DFT results

* missing Si atom near the SiO₂/4H-SiC(11̄00) interface, 1.0 Å into 4H-SiC from interface 1, site bonded to 3 C + 1 O: DFT-HSE06 (remark: one site in one model; the defect moves or rebonds away from this site; includes a wider rearrangement of the stack; not converged with the cell's size; this method missed its lab check) transition level above valence band of 4H-SiC (+3/+2) 0.03 eV, transition level below conduction band of 4H-SiC (+3/+2) 3.10 eV, transition level above valence band of amorphous SiO2 (+3/+2) 2.18 eV, transition level below conduction band of amorphous SiO2 (+3/+2) 5.29 eV